compound  space group  system  lab value  functional  remark  electron affinity χ [eV]
MgCd2Zn3S6  P31m  (10-10) surface, 17.6 Å film  -  AM05  -  3.78
In2MnS6Zr2 (010)  C2/m, #12  d_slab = 16.3 Å  -  r2SCAN+rVV10  not the ground state  4.42
ordered Cs0.2Rb0.8F (100)  C2/m, #12  d_slab = 11.6 Å  -  hybrid DFT (HSE06)  -  1.05
Ga3Al2P5  C2  (100) surface, 8.6 Å film  -  HISS  -  3.32
Au2KTe2Tl (11-20)  P-3m1, #164  d_slab = 4.7 Å  -  hybrid DFT (HSE06)  -  3.35
NiWO4  P21/c  (010) surface, 4.7 Å film  -  BEEF-vdW  -  6.54
InGa4AsSb4  Cm  (010) surface, 4.3 Å film  -  DFT (r2SCAN)  -  3.78
AlSb  P42/mnm  (100) surface, 15.0 Å film  AlSb (zincblende, F-43m): electron affinity = 3.65 eV  PBEsol+D3(BJ)  -  4.59
ordered Sc0.5In0.5N (100)  Pmma, #51  d_slab = 11.3 Å  -  SCAN+rVV10  -  3.97
F6PdZn (11-20)  R-3, #148  d_slab = 12.5 Å  -  r2SCAN+D3(BJ)  -  7.78
HfSTe  Pm  sheet, 1 layer  -  r2SCAN+D3(BJ)  doubtful: the cells may differ in a second way, such as a distortion that only some of them made, so their differences needn't come from the stated change  4.83
Pb3S2Te (010)  C2/c, #15  d_slab = 19.5 Å  -  hybrid DFT (HSE06)  -  4.10
BaFeIO6 (11-20)  P312, #149  d_slab = 5.2 Å  -  DFT (PBEsol)  not the ground state; doubtful  4.72
FGaS  -  2D sheet  -  DFT (r2SCAN)  doubtful  3.31
Cl2Se2Zr  -  F substituting for Cl (F_Cl) in a sheet, dopant: F, 8.33%  -  DFT (PBEsol)  -  4.42
Bi2FeO6Sn (010)  P21/c, #14  d_slab = 9.0 Å  -  DFT (PBEsol)  -  4.07
CsI3Yb (100)  Pnma, #62  d_slab = 8.6 Å  -  hybrid DFT (HSE06)  4f levels left out  2.18
PbSe2  Pa-3  (110) surface, 5.1 Å film  -  DFT (r2SCAN)  -  3.49
AgAuK2Te2 (11-20)  P-6m2, #187  d_slab = 4.7 Å  -  DFT (r2SCAN)  -  2.02
B2Ba2CdO6  -  (100) thin film, ~8 Å thick, outermost Ba replaced by Pb  -  hybrid DFT (HSE06)  -  2.42
palladium(II) selenide (PdSe)  P42/mmc, #131  (101) surface, d_slab = 9.5 Å  -  v2-sregTM  -  5.24
Ba2O8Zr3 (110)  C2/m, #12  d_slab = 17.2 Å  -  DFT (PBEsol)  -  1.44
β-boron oxide (010)  -  d_slab = 9.2 Å  -  DFT (r2SCAN)  -  0.94
ordered Mg0.5Zn0.5O  -  (001) thin film, t_film ≈ 12 Å, surface ∥ parent {110}_cubic, outermost Zn → Cd  -  DFT (PBEsol)  -  4.01
AgF2H (11-20)  R-3m, #166  d_slab = 9.2 Å  -  revTPSS  -  3.74
Cs4O4Ru (010)  C2/m, #12  d_slab = 9.9 Å  -  HISS  -  2.08
ordered Mg0.25Zn0.75Se0.75Te0.25 (11-20)  R3m, #160  d_slab = 8.2 Å  -  DFT (r2SCAN)  -  3.39
AgLiO4S (100)  I-4, #82  d_slab = 12.7 Å  -  DFT (PBEsol)  -  3.89
alpha-ruthenium tetraphosphide (010)  -  d_slab = 7.0 Å  -  DFT (r2SCAN)  -  5.09
AgAlCd2S4 (100)  I-42m, #121  d_slab = 14.3 Å  -  r2SCAN+D3(BJ)-ATM  -  4.95
AsLiSSe (010)  Cm, #8  d_slab = 7.9 Å  -  hybrid DFT (HSE06)  -  4.42
ordered Ga0.2Al0.8N (100)  I-4, #82  d_slab = 13.9 Å  -  rSCAN  -  4.80